Hf on Si's site near the interface of orthorhombic Hf0.5Zr0.5O2(100) on amorphous SiO2, 1.0 Å into the amorphous SiO2 from interface 2, at a site bonded to 5 O; TASK (remark: one site in one model; shallow levels aren't counted); stable charge state with the Fermi level at the VBM of orthorhombic Hf0.5Zr0.5O2 2 e; stable charge state (E_F at CBM of orthorhombic Hf0.5Zr0.5O2) 0.00 e